[DSH] InAlN2 [P3m1], +1.5% uniaxial strain along [0001]: calculated bandgap energy = 1.71 eV; vs experimental value: Al0.5In0.5N (alloy, wurtzite, P63mc): optical gap 2.56 eV (film, sputtered on sapphire, degenerate n-type 10^20-10^21 cm-3, Burstein-Moss shifted)
[r2SCAN meta-GGA] PbTi₂SnO₆ [Amm2], (001) plane strained biaxially by +3.6%, remaining dimensions unchanged: static dielectric constant ε_0 = 38.8
[HSE06 hybrid DFT] ZrTiCu₄In₂ [P4/mmm]: elastic stiffness constant C33 = 169.7 GPa, elastic stiffness constant C44 = 87.37 GPa, ν (Hill average) = 0.284, longitudinal wave velocity of the polycrystalline aggregate = 5.034 km/s, transverse sound velocity v_t of the polycrystalline aggregate = 2.764 km/s, Debye temperature Θ_D from the average sound velocity = 365.8 K
[r2SCAN meta-GGA] KNa2CaH5 [Immm] (remark: without LO-TO splitting): highest optical phonon frequency at Γ = 1455 cm^-1
[DFT (PBEsol)] Lu₂GaAl₂N₅ [I4̄m2]: directionally averaged hole effective mass (harmonic mean) = 1.252 m0, arithmetic mean of the Voigt and Reuss shear moduli = 51.48 GPa, Young's modulus (Voigt–Reuss–Hill average) = 139.5 GPa, elastic stiffness constant C11 = 283.4 GPa, elastic stiffness constant C12 = 66.17 GPa
[r2SCAN meta-GGA] LaTi₂Ga₄ [I4/mmm]: average volume per atom = 18.6 A^3/atom
[MS1] AuSn [Fddd]: DOS within ~0.2 eV of E_F = 0.471 states/eV per atom, energy per atom referenced to the P63/mmc structure = 69.31 meV per atom
[r2SCAN meta-GGA] BaAgAuF₆ [C2] (remark: doubtful): effective mass of electrons = 2.75 m0